{"formula": "AlB2P3", "sg": "P3m1", "case": "(11-20) surface, 3.4 Å film", "xc": "DFT (PBE)", "average distance from each atom to its closest neighbor [angstrom]": 1.940, "height difference between the highest and lowest nuclei in the film [angstrom]": 2.651, "smallest interatomic separation [angstrom]": 1.854}
{"formula": "Br1 Cl1 In2", "sg": "Amm2", "case": "2D form, 2 ML", "xc": "rev-vdW-DF2", "average distance from each atom to its closest neighbor [angstrom]": 2.941, "vertical height h between the lowest and highest atoms [angstrom]": 9.620, "average layer-to-layer distance [angstrom]": 6.135}
{"formula": "WMoSi4", "sg": "C2/m", "case": "(100) surface, 15.6 Å film", "xc": "DFT (PBEsol)", "average distance from each atom to its closest neighbor [angstrom]": 2.563, "height difference between the highest and lowest nuclei in the film [angstrom]": 14.18, "smallest interatomic separation [angstrom]": 2.516}
{"formula": "Cu1 Si2 Zr1(100) surface", "sg": "P4/nmm", "case": "7.3 Å thick film", "xc": "DFT (PBEsol)", "average distance from each atom to its closest neighbor [angstrom]": 2.445, "height difference between the highest and lowest nuclei in the film [angstrom]": 5.699, "smallest interatomic separation [angstrom]": 2.253}
{"formula": "Cd3 S2 Se1(11-20) surface", "sg": "P-3m1", "case": "5.8 Å thick film", "xc": "DFT (r2SCAN)", "average distance from each atom to its closest neighbor [angstrom]": 2.696, "height difference between the highest and lowest nuclei in the film [angstrom]": 4.049, "smallest interatomic separation [angstrom]": 2.646}
{"formula": "Cr1 Cu1 S2(11-20) surface", "sg": "R3m", "case": "6.9 Å thick film", "xc": "DFT (PBEsol)", "average distance from each atom to its closest neighbor [angstrom]": 2.227, "height difference between the highest and lowest nuclei in the film [angstrom]": 5.541, "smallest interatomic separation [angstrom]": 2.163}
{"formula": "Ru2 Y5(001) surface", "sg": "C2/c", "case": "3.6 Å thick film", "xc": "DFT (PBEsol)", "average distance from each atom to its closest neighbor [angstrom]": 2.646, "height difference between the highest and lowest nuclei in the film [angstrom]": 3.275, "smallest interatomic separation [angstrom]": 2.588}
{"formula": "Sb4 Se1 Te5(010) surface", "sg": "C2/m", "case": "6.3 Å thick film", "xc": "DFT (PBEsol)", "average distance from each atom to its closest neighbor [angstrom]": 2.877, "height difference between the highest and lowest nuclei in the film [angstrom]": 4.314, "smallest interatomic separation [angstrom]": 2.735}
{"formula": "HfNF", "sg": "P-1", "case": "(001) surface, 10.6 Å film", "xc": "DFT (PBE)", "average distance from each atom to its closest neighbor [angstrom]": 2.055, "height difference between the highest and lowest nuclei in the film [angstrom]": 10.06, "smallest interatomic separation [angstrom]": 1.953}
{"formula": "ω-Ti(10-10) surface", "case": "18.5 Å thick film", "xc": "DFT (PBE)", "average distance from each atom to its closest neighbor [angstrom]": 2.669, "height difference between the highest and lowest nuclei in the film [angstrom]": 16.87, "smallest interatomic separation [angstrom]": 2.580}
{"formula": "Pb2 Rh1(101) surface", "sg": "I4/mcm", "case": "4.4 Å thick film", "xc": "DFT (PBEsol)", "average distance from each atom to its closest neighbor [angstrom]": 2.738, "height difference between the highest and lowest nuclei in the film [angstrom]": 3.061, "smallest interatomic separation [angstrom]": 2.727}
{"formula": "Hf1 S1 Se1", "sg": "P21/m", "case": "2D form, 2 ML", "xc": "r2SCAN+D3(BJ)", "average distance from each atom to its closest neighbor [angstrom]": 2.573, "vertical height h between the lowest and highest atoms [angstrom]": 9.294, "average layer-to-layer distance [angstrom]": 6.129}